Simulation summary

## SnGe4SiN8 (No. 160)
PBEsol results
polarization-averaged long-wavelength refractive index: 2.620

## TiGeO4 (I-4m2)
PBEsol+SOC results
calculated E_g: 2.51 eV